{"compound": "wurtzite AlN with 33.3% Gd on the cation sublattice", "system": "zero external stress, single Al32Gd16N48 SQS cell, concerted ferroelectric switching via layered hexagonal geometry", "method": "r²SCAN+rVV10", "remark": "this method missed its lab check; real films switch at far lower fields", "intrinsic coercive field for forward switching, from the steepest slope of the energy path [MV/cm]": 26.2, "intrinsic coercive field from the maximum slope of the switching path, backward [MV/cm]": 28.7}
{"compound": "oxidation of the Si–C bond in Si(OH)3-CH3 (a cluster model of a low-k organosilicate dielectric) by aqueous H2SO5", "system": "3 additional explicit water molecules, 1 M preassociated etchant, stepwise oxidation", "method": "LC-ωPBE-D3(BJ)/SMD//B3LYP-D4", "remark": "this method missed its lab check", "free energy of activation ΔG_act (25 °C, max. rise from reactants or any prior minimum) [kJ/mol]": 179.4, "log10 of the Eyring rate constant per bond (s⁻¹) at 25 °C and 1 M preassociated etchant": -18.6}
{"compound": "amorphous In-Ga-Zn oxide (In:Ga:Zn = 1:4:1)", "system": "O atom (bonded to 1 In and 2 Ga; 2.95 Å from the defect) at an O vacancy holding one H (charge -1; as H on metal; the missing O was bonded to 1 In and 2 Ga; nearest metals Ga at 1.5 Å, In at 1.6 Å, Ga at 2.3 Å, Ga at 3.3 Å and Zn at 3.6 Å)", "method": "HSE06 on r²SCAN geometries", "remark": "such values missed their lab check; a learned potential made the glass; metals trap two of the electrons, and in HSE06 such forms are almost never as stable as charge +1", "nuclear quadrupole coupling constant C_Q of ¹⁷O [MHz]": 6.34}
{"compound": "interstitial H at the metastable form of the coincidence interface of Si-terminated NiSi2(111) with O-terminated α-quartz SiO2(0001)", "system": "preferred site, area per solute 0.88 nm², surface cell ratio 7:4, relative rotation 19.1°, residual SiO2 strain 2.4% / 2.4%", "method": "r²SCAN", "remark": "an idealized interface, with no sites tried inside the SiO2; the partner has distorted; the clean interface may be only metastable", "r_min(H–Si) measured from the solute [angstrom]": 1.49, "Bader charge of the hydrogen solute [e]": -0.66, "Voronoi volume of the H solute [Å³]": 21.2}
{"compound": "Co adatom on free-standing 1L 1H-WS2 with a WS6 nanopore (one W and all six S bonded to it absent)", "system": "at its landing site", "method": "r²SCAN+rVV10", "remark": "this method missed its lab check", "out-of-plane distance from the center plane of the sheet [angstrom]": 0.00}
{"compound": "the gas-phase insertion RhCl(CO)2 + SiF2 → Rh(SiClF2)(CO)2", "method": "PW6B95-D3(BJ)//ωB97X-D3(BJ)", "remark": "the same calculation in ωB97M-V missed its lab check on activation energies", "TS enthalpy at 298 K relative to separated reactants (singlet pathway, step 2 of 2) [kJ/mol]": -179.5}
{"compound": "adsorbate-free Si(100) with tilted dimers in a p(2×2) arrangement", "system": "band of the antisymmetric C-H stretch of CH3 bonded to N (the lower in wavenumber of 2 such; 2 modes per cell) at the reacting site after the step SiMe3(NMe2) → SiMe3* + NMe2*, 1.2 nm² supercell", "method": "GGA-PBEsol", "remark": "not checked against measurements; the product may have lower forms", "IR intensity per cell with the field normal to the surface [km/mol]": 20}
{"compound": "gas-phase reaction Si(iPr)F3 → SiF3 + iPr", "method": "a collision-limit estimate on PBE0-D3(BJ)", "remark": "not checked against measurements", "upper-bound log10 k(p→∞) at 200 °C, with k in s⁻¹": -21.4, "upper-bound log10 k(p→∞) at 300 °C, with k in s⁻¹": -14.2, "upper-bound log10 k(p→∞) at 400 °C, with k in s⁻¹": -9.2}
{"compound": "isolated Rh adatom on W(211)", "method": "r²SCAN+rVV10", "remark": "this method missed its lab check on metal adatoms; the program warned about an electronic state; the slab's magnetism may be an artefact", "adsorption energy referenced to the isolated gas-phase atom (negative if bound) [eV]": -6.454}
{"compound": "monoclinic HfO2", "system": "nickel-for-hafnium substitution (Ni_Hf), charge 0, spin 1, about C1 symmetry, nucleus: Hf with 7 O at 2.03 to 2.21 Å, 4.11 Å from the atom with the most spin", "method": "DD-PBE0 on HSE06 geometries", "remark": "hardly checked against measurements for such a metal; the ground state is unsure; the isotropic part lacks core polarization", "A_iso(¹⁷⁷Hf) [MHz]": -7.79, "¹⁷⁷Hf anisotropic hyperfine parameter b (A∥ = a + 2b) [MHz]": -0.23}
{"compound": "α-quartz SiO2(0001) surface with 9.7 geminal OH groups per nm²", "system": "etch step (*O)Si(OH)3 + H2O(g) → *OH + Si(OH)4(g) (H2O breaking the last Si-O back bond; once the site has reacted with 1 H2O), 1.44 nm² supercell", "method": "transition-state theory on HSE06-D3(BJ)//r²SCAN+rVV10", "remark": "r2SCAN+rVV10 missed its lab check on barriers; a higher saddle may lie on the way; the products lie above the transition state", "log10 of the forward rate per vacant site (s⁻¹) from the gas at a reactant partial pressure of 1 Torr and 25 °C": -13.7, "log10 of the forward rate per vacant site (s⁻¹) from the gas at a reactant partial pressure of 1 Torr and 250 °C": -7.3, "log10 of the forward rate per vacant site (s⁻¹) from the gas at a reactant partial pressure of 1 Torr and 600 °C": -3.8, "log10 of the rate constant in s⁻¹ for reaction from the adsorbed state at 25 °C": -12.6, "log10 of the rate constant in s⁻¹ for reaction from the adsorbed state at 250 °C": -2.0, "log10 of the rate constant in s⁻¹ for reaction from the adsorbed state at 600 °C": 3.6}
{"compound": "amorphous In-Ga-Zn-O (In:Ga:Zn = 1:3:2)", "system": "O atom (bonded to 1 In, 1 Ga and 1 Zn; 3.12 Å from the defect) at an O vacancy (charge 0; the missing O was bonded to 1 In, 1 Ga and 1 Zn; nearest metals Zn at 1.5 Å, Ga at 1.6 Å, In at 2.5 Å, Ga at 3.1 Å and Ga at 3.1 Å)", "method": "HSE06 on r²SCAN geometries", "remark": "such values missed their lab check; a learned potential made the glass", "nuclear quadrupole coupling constant C_Q of ¹⁷O [MHz]": 5.04}
{"compound": "tetragonal (P42/nmc) ZrO2 with Y on 12.5% of the cation sites and W on 6.25% of the cation sites", "system": "stress-free, one quasi-random Zr26Y4W2O64 cell", "method": "r²SCAN+rVV10", "remark": "not checked against measurements; the tetragonal cell is distorted, and is tetragonal only on average", "min(a_pc, b_pc, c_pc) [angstrom]": 5.107, "b_pc (a_pc ≤ b_pc ≤ c_pc) [angstrom]": 5.131, "longest pseudocubic lattice constant [angstrom]": 5.228}
{"compound": "Ru4 cluster adsorbed on clean GaN(10-10)", "system": "no reaction with the surface", "method": "GGA-PBEsol", "remark": "the same calculation in r2SCAN+rVV10 missed its lab check; a larger cell may hold a lower, longer shape", "energy of the heaped or upright form less the flat-lying form [eV]": 0.99}
{"compound": "the gas-phase dissociation GeHF⁻ → GeF + H⁻", "method": "ωB97M-V//ωB97X-D3(BJ)", "remark": "not checked against measurements", "dissociation energy D_0 [eV]": 2.93}
{"compound": "aqueous [Ga(HO2)2(H2O)4]⁺", "system": "octahedral, singlet, ligand bound by 2 O, protonated at O ×2; ligand, in any protonation state: peroxide", "method": "ωB97M-V/SMD//B3LYP-D4 with 12 explicit outer waters", "summed IAO partial charge of the outer waters [e]": 0.44}
{"compound": "BaRh2B2", "space_group": "I4/mmm", "system": "r2SCAN structure", "method": "r²SCAN + Boltzmann transport with a constant relaxation time", "remark": "this method missed its lab check on Hall coefficients for a constant mean free path; the mean Hall coefficient's sign depends on the scattering that is assumed", "ordinary Hall coefficient for B ∥ a and ω_cτ ≪ 1 at 295 K (R_H < 0 for electrons) [×10⁻¹⁰ m³/C]": -8.88, "R_H (ordinary, B → 0, B ∥ c, T = 295 K, negative if electron-like) [×10⁻¹⁰ m³/C]": 15.0, "orientation-averaged normal Hall coefficient at 295 K (low field, negative for n-type conduction) [×10⁻¹⁰ m³/C]": -0.913}
{"compound": "Nb(110) with a terrace Cl coverage of 4.9 nm⁻²", "system": "etch step *NbO + *Cl → NbOCl(g) (the Nb is an adatom, and takes Cl from the terrace), surface unit cell of 1.23 nm²", "method": "transition-state theory on rev-vdW-DF2//r²SCAN+rVV10", "remark": "not checked against measurements; its electronic state is in doubt; the products lie above the transition state; the saddle may be that of another motion", "log10 of the first-order rate constant k (s⁻¹) for crossing the barrier at 25 °C": 6.8, "log10 of the first-order rate constant k (s⁻¹) for crossing the barrier at 250 °C": 9.4, "log10 of the first-order rate constant k (s⁻¹) for crossing the barrier at 600 °C": 10.8}
{"compound": "a-InGaZnO4 at a low density of 4.75 g/cm³", "system": "O atom (of a hydroxyl; neighbours Ga at 1.83 Å (which has 4 O), Zn at 2.01 Å (4 O); H at 0.975 Å; 0.97 Å from the defect) at interstitial H (charge -1; as a hydroxyl; nearest metals Ga at 2.3 Å, Zn at 2.4 Å, In at 2.6 Å, Zn at 2.9 Å and In at 3.0 Å)", "method": "LAK on r²SCAN geometries", "remark": "such values missed their lab check; a learned potential made the glass; metals trap two of the electrons, and in HSE06 such forms are almost never as stable as charge +1; the sign means little, as η is near 1", "nuclear quadrupole coupling constant C_Q of ¹⁷O [MHz]": -5.37, "electric-field-gradient (EFG) asymmetry η": 0.89}
{"compound": "polar o-Hf0.5Zr0.5O2 co-doped on the cation sublattice with La (12.5%) and Ta (12.5%)", "system": "0 GPa, one Hf12Zr12La4Ta4O64 quasirandom supercell, spatially uniform +P to −P switching, tetragonal pathway", "method": "r²SCAN+rVV10", "remark": "not checked against measurements; the polar phase is strongly distorted", "polarization switching barrier [meV per formula unit]": 24.4, "energy of the switched state referenced to the as-built state, dopants staying on the same sites [meV per formula unit]": -7.6, "P_s along c (ΔP/2) [μC/cm²]": 39.2}
{"compound": "Y-doped polar orthorhombic HfO2 (Pca2₁) with Y on 12.5% of cation sites and charge-compensating vacancies on 3.12% of O sites", "system": "biaxially strained (+2%) (111) film, one Hf28Y4O62 special quasi-random supercell, monodomain state, direction 1 the long axis and direction 3 the polar axis, with P measured from fluorite", "method": "r²SCAN", "remark": "not checked against measurements", "elastic constant C44 [GPa]": 59, "elastic constant C55 [GPa]": 24, "elastic constant C66 [GPa]": 77}
{"compound": "4H-SiC", "space_group": "P63mc", "system": "Cl on C's site next to a vacancy of C, 4H polytype, charge +2, spin 1/2, on the quasi-cubic site of C and the quasi-cubic site of C, about C1 symmetry", "method": "HSE", "net unpaired spin on all carbon atoms combined [electrons]": 0.35, "net unpaired spin on all chlorine atoms combined [electrons]": 0.00, "net unpaired spin on all silicon atoms combined [electrons]": 0.66}
{"compound": "gaseous WCl5(OEt)", "system": "name: pentachloro(ethoxo)tungsten", "method": "ωB97M-V//ωB97X-D3(BJ)", "ΔE for anion relaxation from the neutral equilibrium structure [eV]": -0.24}
{"compound": "gaseous Ge(O)H", "system": "name: hydridooxogermanium", "method": "ωB97M-V//ωB97X-D3(BJ)", "ΔE for anion relaxation from the neutral equilibrium structure [eV]": -0.17}